[r²SCAN with HSE06 band edges + a polaron self-interaction correction] wurtzite AlN (space group P63mc), Li on Al's site: no-phonon line energy for electron trapping by the defect in charge state -1 = 3.45 eV, lattice relaxation energy for electron capture by the -1 charge state = 0.79 eV, mean phonon energy of the q → q − 1 electron-capture transition with q = -1 = 76 meV, lower bound to the Huang-Rhys S factor for electron capture at a centre in charge state -1 = 10.4, classical activation energy for non-radiative electron capture by a centre of charge -1 = 2.23 eV, photoluminescence linewidth at room temperature for recombination of a conduction-band electron with the defect in charge state -1 = 0.61 eV
[r²SCAN with HSE06 band edges] alpha-gallium oxide, manganese-for-gallium substitution (remark: this method missed its lab check on levels): E_ZPL (hole capture, initial charge 0) = 3.04 eV, relaxation energy for hole capture in charge state 0 = 1.15 eV, mean energy of the phonons coupled to hole capture by a centre of charge 0 = 64 meV, lower bound on the electron–phonon coupling strength (Huang–Rhys S) for hole capture at defect charge 0 = 17.9, classical nonradiative hole-trapping barrier (defect charge 0 before capture) = 0.78 eV, emission FWHM at room temperature for hole capture in charge state 0 = 0.69 eV
[HSE06 hybrid DFT] zinc-blende gallium arsenide, zinc in an interstitial position (remark: a lower state may be missing; this method missed its lab check on levels): E_ZPL (hole capture, initial charge +1) = 0.97 eV, relaxation energy for hole capture in charge state +1 = 0.11 eV, E_em (radiative h⁺ capture, initial charge +1) = 0.86 eV, emission FWHM at room temperature for hole capture in charge state +1 = 0.18 eV
[DD-RSH-CAM] ordered Sc0.125Al0.875N (space group Cm, monoclinic), chlorine in an interstitial position, ordered alloy (remark: a lower state may be missing; not converged with the cell's size; this method missed its lab check on levels): E_ZPL (hole capture, initial charge -1) = 3.48 eV, relaxation energy for hole capture in charge state -1 = 1.12 eV, mean energy of the phonons coupled to hole capture by a centre of charge -1 = 71 meV, lower bound on the electron–phonon coupling strength (Huang–Rhys S) for hole capture at defect charge -1 = 15.7, classical nonradiative hole-trapping barrier (defect charge -1 before capture) = 1.25 eV, E_em (radiative h⁺ capture, initial charge -1) = 2.36 eV
[DD-RSH-CAM] indium gallium zinc oxide (space group R3m, rhombohedral), lanthanum-for-gallium substitution: no-phonon line energy for electron trapping by the defect in charge state +1 = 2.86 eV, lattice relaxation energy for electron capture by the +1 charge state = 1.65 eV, mean phonon energy of the q → q − 1 electron-capture transition with q = +1 = 39 meV, lower bound to the Huang-Rhys S factor for electron capture at a centre in charge state +1 = 42.4, classical activation energy for non-radiative electron capture by a centre of charge +1 = 0.22 eV, vertical emission energy for radiative electron capture by the +1 state = 1.20 eV
[HSE06 hybrid DFT] Si2ON2 (space group Cmc21), interstitial Ta (remark: a lower state may be missing; a charge may not be stable; this method missed its lab check on levels): E_ZPL (hole capture, initial charge +1) = 3.52 eV, relaxation energy for hole capture in charge state +1 = 0.84 eV, mean energy of the phonons coupled to hole capture by a centre of charge +1 = 85 meV, lower bound on the electron–phonon coupling strength (Huang–Rhys S) for hole capture at defect charge +1 = 9.8, classical nonradiative hole-trapping barrier (defect charge +1 before capture) = 2.15 eV, E_em (radiative h⁺ capture, initial charge +1) = 2.68 eV
[DD-RSH-CAM] B-tantalum pentoxide, magnesium in an interstitial position (remark: a lower state may be missing; this method missed its lab check on levels): E_ZPL (hole capture, initial charge +1) = 5.11 eV, relaxation energy for hole capture in charge state +1 = 0.80 eV, mean energy of the phonons coupled to hole capture by a centre of charge +1 = 91 meV, lower bound on the electron–phonon coupling strength (Huang–Rhys S) for hole capture at defect charge +1 = 8.8, classical nonradiative hole-trapping barrier (defect charge +1 before capture) = 5.77 eV, E_em (radiative h⁺ capture, initial charge +1) = 4.31 eV
[DD-RSH-CAM] zinc-blende AlAs (space group F-43m), interstitial Ta (remark: a lower state may be missing; this method missed its lab check on levels): E_ZPL (hole capture, initial charge +1) = 1.20 eV, relaxation energy for hole capture in charge state +1 = 0.19 eV, mean energy of the phonons coupled to hole capture by a centre of charge +1 = 41 meV, lower bound on the electron–phonon coupling strength (Huang–Rhys S) for hole capture at defect charge +1 = 4.7, classical nonradiative hole-trapping barrier (defect charge +1 before capture) = 1.34 eV, E_em (radiative h⁺ capture, initial charge +1) = 1.01 eV
[HSE06 hybrid DFT] 2H-molybdenum diselenide (space group P6_3/mmc, hexagonal), boron-for-molybdenum substitution (remark: a lower state may be missing; not checked against measurements): no-phonon line energy for electron trapping by the defect in charge state 0 = 0.88 eV, lattice relaxation energy for electron capture by the 0 charge state = 0.05 eV, vertical emission energy for radiative electron capture by the 0 state = 0.82 eV, photoluminescence linewidth at room temperature for recombination of a conduction-band electron with the defect in charge state 0 = 0.12 eV
[r²SCAN with HSE06 band edges] normal spinel magnesium aluminate, hydrogen in an interstitial position (remark: a lower state may be missing): E_ZPL (hole capture, initial charge -1) = 4.78 eV, relaxation energy for hole capture in charge state -1 = 1.57 eV, mean energy of the phonons coupled to hole capture by a centre of charge -1 = 77 meV, lower bound on the electron–phonon coupling strength (Huang–Rhys S) for hole capture at defect charge -1 = 20.3, classical nonradiative hole-trapping barrier (defect charge -1 before capture) = 1.64 eV, emission FWHM at room temperature for hole capture in charge state -1 = 0.86 eV
[DD-RSH-CAM] hexagonal lanthanum oxide, selenium-for-oxygen substitution, substitutional site 1a, first coordination shell 6 × La and 6 × O, average site-to-neighbour distance 2.94 Å (remark: not converged with the cell's size): E_ZPL (hole capture, initial charge -1) = 5.63 eV, relaxation energy for hole capture in charge state -1 = 0.99 eV, mean energy of the phonons coupled to hole capture by a centre of charge -1 = 53 meV, lower bound on the electron–phonon coupling strength (Huang–Rhys S) for hole capture at defect charge -1 = 18.6, classical nonradiative hole-trapping barrier (defect charge -1 before capture) = 5.41 eV, E_em (radiative h⁺ capture, initial charge -1) = 4.64 eV
[DD-RSH-CAM] monoclinic zirconia, silver-for-zirconium substitution: E_ZPL (hole capture, initial charge -3) = 3.27 eV, relaxation energy for hole capture in charge state -3 = 1.20 eV, mean energy of the phonons coupled to hole capture by a centre of charge -3 = 59 meV, lower bound on the electron–phonon coupling strength (Huang–Rhys S) for hole capture at defect charge -3 = 20.3, classical nonradiative hole-trapping barrier (defect charge -3 before capture) = 0.89 eV, E_em (radiative h⁺ capture, initial charge -3) = 2.07 eV
[DD-RSH-CAM] ordered Ga0.125Al0.875N (space group Cm, monoclinic), lanthanum-for-gallium substitution, ordered alloy: no-phonon line energy for electron trapping by the defect in charge state +1 = 4.75 eV, lattice relaxation energy for electron capture by the +1 charge state = 0.74 eV, mean phonon energy of the q → q − 1 electron-capture transition with q = +1 = 72 meV, lower bound to the Huang-Rhys S factor for electron capture at a centre in charge state +1 = 10.3, classical activation energy for non-radiative electron capture by a centre of charge +1 = 5.48 eV, vertical emission energy for radiative electron capture by the +1 state = 4.01 eV
[HSE06 hybrid DFT] 2H-tungsten diselenide, indium-for-tungsten substitution (remark: not checked against measurements): no-phonon line energy for electron trapping by the defect in charge state 0 = 0.90 eV, lattice relaxation energy for electron capture by the 0 charge state = 0.08 eV, mean phonon energy of the q → q − 1 electron-capture transition with q = 0 = 17 meV, lower bound to the Huang-Rhys S factor for electron capture at a centre in charge state 0 = 4.7, classical activation energy for non-radiative electron capture by a centre of charge 0 = 2.02 eV, vertical emission energy for radiative electron capture by the 0 state = 0.82 eV
[DD-RSH-CAM] bixbyite In2O3 (space group Ia-3), La on In's site, on the 24d site with 6 O neighbours at a mean 2.19 Å (remark: a charge may not be stable): no-phonon line energy for electron trapping by the defect in charge state +1 = 2.47 eV, lattice relaxation energy for electron capture by the +1 charge state = 1.23 eV, mean phonon energy of the q → q − 1 electron-capture transition with q = +1 = 47 meV, lower bound to the Huang-Rhys S factor for electron capture at a centre in charge state +1 = 26.3, classical activation energy for non-radiative electron capture by a centre of charge +1 = 0.31 eV, vertical emission energy for radiative electron capture by the +1 state = 1.24 eV
[r²SCAN with HSE06 band edges] α-silicon nitride, platinum in an interstitial position (remark: a lower state may be missing): no-phonon line energy for electron trapping by the defect in charge state +1 = 3.90 eV, lattice relaxation energy for electron capture by the +1 charge state = 1.02 eV, mean phonon energy of the q → q − 1 electron-capture transition with q = +1 = 67 meV, classical activation energy for non-radiative electron capture by a centre of charge +1 = 2.04 eV, photoluminescence linewidth at room temperature for recombination of a conduction-band electron with the defect in charge state +1 = 0.66 eV
[HSE06 hybrid DFT] yttrium aluminum garnet (YAG), ruthenium-for-yttrium substitution: no-phonon line energy for electron trapping by the defect in charge state +1 = 3.99 eV, lattice relaxation energy for electron capture by the +1 charge state = 0.98 eV, mean phonon energy of the q → q − 1 electron-capture transition with q = +1 = 79 meV, lower bound to the Huang-Rhys S factor for electron capture at a centre in charge state +1 = 12.4, classical activation energy for non-radiative electron capture by a centre of charge +1 = 2.33 eV, vertical emission energy for radiative electron capture by the +1 state = 3.01 eV
[r²SCAN+rVV10 with HSE06 band edges] trigonal tellurium (space group P3_121, trigonal), substitutional oxygen (remark: an unsure finite-size correction; this method missed its lab check on levels): no-phonon line energy for electron trapping by the defect in charge state -1 = 0.31 eV
[HSE06 hybrid DFT] GeSi3 (space group P-4m2), interstitial C, an ordered alloy (remark: a lower state may be missing; this method missed its lab check on levels): no-phonon line energy for electron trapping by the defect in charge state +1 = 0.75 eV, lattice relaxation energy for electron capture by the +1 charge state = 0.10 eV, mean phonon energy of the q → q − 1 electron-capture transition with q = +1 = 57 meV, lower bound to the Huang-Rhys S factor for electron capture at a centre in charge state +1 = 1.7, classical activation energy for non-radiative electron capture by a centre of charge +1 = 1.09 eV, vertical emission energy for radiative electron capture by the +1 state = 0.65 eV
[DD-RSH-CAM] γ-InSe (space group R3m), N on Se's site, on the 3a site with 3 In neighbours at a mean 2.65 Å (remark: this method missed its lab check on levels): no-phonon line energy for electron trapping by the defect in charge state 0 = 0.90 eV, lattice relaxation energy for electron capture by the 0 charge state = 0.29 eV, mean phonon energy of the q → q − 1 electron-capture transition with q = 0 = 22 meV, lower bound to the Huang-Rhys S factor for electron capture at a centre in charge state 0 = 13.5, classical activation energy for non-radiative electron capture by a centre of charge 0 = 0.31 eV, vertical emission energy for radiative electron capture by the 0 state = 0.61 eV
[r²SCAN with HSE06 band edges] cubic aluminum phosphide, tantalum-for-aluminum substitution: E_ZPL (hole capture, initial charge 0) = 1.38 eV, relaxation energy for hole capture in charge state 0 = 0.17 eV, mean energy of the phonons coupled to hole capture by a centre of charge 0 = 46 meV, lower bound on the electron–phonon coupling strength (Huang–Rhys S) for hole capture at defect charge 0 = 3.7, classical nonradiative hole-trapping barrier (defect charge 0 before capture) = 2.14 eV, emission FWHM at room temperature for hole capture in charge state 0 = 0.25 eV
[r²SCAN with HSE06 band edges] anatase titanium dioxide, platinum-for-titanium substitution (remark: a charge may not be stable): no-phonon line energy for electron trapping by the defect in charge state +1 = 2.33 eV, lattice relaxation energy for electron capture by the +1 charge state = 0.56 eV, mean phonon energy of the q → q − 1 electron-capture transition with q = +1 = 86 meV, lower bound to the Huang-Rhys S factor for electron capture at a centre in charge state +1 = 6.5, classical activation energy for non-radiative electron capture by a centre of charge +1 = 1.41 eV, photoluminescence linewidth at room temperature for recombination of a conduction-band electron with the defect in charge state +1 = 0.54 eV
[HSE06 hybrid DFT] wurtzite cadmium selenide, oxygen in an interstitial position (remark: a lower state may be missing; this method missed its lab check on levels): no-phonon line energy for electron trapping by the defect in charge state +1 = 1.32 eV, lattice relaxation energy for electron capture by the +1 charge state = 0.59 eV, mean phonon energy of the q → q − 1 electron-capture transition with q = +1 = 47 meV, classical activation energy for non-radiative electron capture by a centre of charge +1 = 0.23 eV, vertical emission energy for radiative electron capture by the +1 state = 0.73 eV, photoluminescence linewidth at room temperature for recombination of a conduction-band electron with the defect in charge state +1 = 0.46 eV
[HSE06 hybrid DFT] h-boron nitride, germanium-for-boron substitution (remark: this method missed its lab check on levels): E_ZPL (hole capture, initial charge 0) = 2.95 eV, relaxation energy for hole capture in charge state 0 = 1.65 eV, mean energy of the phonons coupled to hole capture by a centre of charge 0 = 61 meV, lower bound on the electron–phonon coupling strength (Huang–Rhys S) for hole capture at defect charge 0 = 27.2, classical nonradiative hole-trapping barrier (defect charge 0 before capture) = 0.26 eV, E_em (radiative h⁺ capture, initial charge 0) = 1.30 eV
[r²SCAN with HSE06 band edges] wurtzite ZnO (space group P63mc), Ir on Zn's site: E_ZPL (hole capture, initial charge +1) = 1.75 eV, relaxation energy for hole capture in charge state +1 = 1.31 eV, mean energy of the phonons coupled to hole capture by a centre of charge +1 = 38 meV, lower bound on the electron–phonon coupling strength (Huang–Rhys S) for hole capture at defect charge +1 = 34.6, classical nonradiative hole-trapping barrier (defect charge +1 before capture) = 0.04 eV
[HSE06 hybrid DFT] rhombohedral aluminum fluoride, tungsten-for-aluminum substitution: E_ZPL (hole capture, initial charge 0) = 5.57 eV, relaxation energy for hole capture in charge state 0 = 1.37 eV, mean energy of the phonons coupled to hole capture by a centre of charge 0 = 84 meV, lower bound on the electron–phonon coupling strength (Huang–Rhys S) for hole capture at defect charge 0 = 16.4, classical nonradiative hole-trapping barrier (defect charge 0 before capture) = 3.21 eV, E_em (radiative h⁺ capture, initial charge 0) = 4.20 eV
[HSE06 hybrid DFT] 4H-SiC (space group P63mc), interstitial Ag (remark: a lower state may be missing; this method missed its lab check on levels): no-phonon line energy for electron trapping by the defect in charge state +2 = 2.76 eV, lattice relaxation energy for electron capture by the +2 charge state = 0.52 eV, mean phonon energy of the q → q − 1 electron-capture transition with q = +2 = 61 meV, lower bound to the Huang-Rhys S factor for electron capture at a centre in charge state +2 = 8.6, classical activation energy for non-radiative electron capture by a centre of charge +2 = 2.40 eV, vertical emission energy for radiative electron capture by the +2 state = 2.24 eV
[HSE06 hybrid DFT] 2H-molybdenum ditelluride, germanium-for-tellurium substitution (remark: a lower state may be missing): E_ZPL (hole capture, initial charge -1) = 0.92 eV, relaxation energy for hole capture in charge state -1 = 0.41 eV, mean energy of the phonons coupled to hole capture by a centre of charge -1 = 15 meV, lower bound on the electron–phonon coupling strength (Huang–Rhys S) for hole capture at defect charge -1 = 27.7, classical nonradiative hole-trapping barrier (defect charge -1 before capture) = 0.17 eV, E_em (radiative h⁺ capture, initial charge -1) = 0.52 eV
[HSE06 hybrid DFT] c-silicon, aluminum in an interstitial position (remark: a charge may not be stable; a lower state may be missing; this method missed its lab check on levels): no-phonon line energy for electron trapping by the defect in charge state +2 = 0.94 eV, lattice relaxation energy for electron capture by the +2 charge state = 0.03 eV, vertical emission energy for radiative electron capture by the +2 state = 0.91 eV, photoluminescence linewidth at room temperature for recombination of a conduction-band electron with the defect in charge state +2 = 0.09 eV
[r²SCAN with HSE06 band edges] zinc-blende Ge0.5Si0.5, manganese in an interstitial position (remark: a lower state may be missing): E_ZPL (hole capture, initial charge 0) = 0.72 eV, relaxation energy for hole capture in charge state 0 = 0.12 eV, mean energy of the phonons coupled to hole capture by a centre of charge 0 = 34 meV, lower bound on the electron–phonon coupling strength (Huang–Rhys S) for hole capture at defect charge 0 = 3.6, classical nonradiative hole-trapping barrier (defect charge 0 before capture) = 0.73 eV, emission FWHM at room temperature for hole capture in charge state 0 = 0.20 eV
[r²SCAN+rVV10 with HSE06 band edges] wurtzite cadmium sulfide (space group P6_3mc, hexagonal), antimony-for-cadmium substitution: no-phonon line energy for electron trapping by the defect in charge state +2 = 1.83 eV, lattice relaxation energy for electron capture by the +2 charge state = 0.39 eV, mean phonon energy of the q → q − 1 electron-capture transition with q = +2 = 36 meV, lower bound to the Huang-Rhys S factor for electron capture at a centre in charge state +2 = 10.9, classical activation energy for non-radiative electron capture by a centre of charge +2 = 1.34 eV, photoluminescence linewidth at room temperature for recombination of a conduction-band electron with the defect in charge state +2 = 0.36 eV
[r²SCAN with HSE06 band edges] zinc-blende ZnSe, germanium-for-selenium substitution (remark: may be too deep): no-phonon line energy for electron trapping by the defect in charge state +1 = 1.78 eV, lattice relaxation energy for electron capture by the +1 charge state = 0.69 eV, mean phonon energy of the q → q − 1 electron-capture transition with q = +1 = 13 meV, lower bound to the Huang-Rhys S factor for electron capture at a centre in charge state +1 = 51.5, classical activation energy for non-radiative electron capture by a centre of charge +1 = 0.43 eV, photoluminescence linewidth at room temperature for recombination of a conduction-band electron with the defect in charge state +1 = 0.45 eV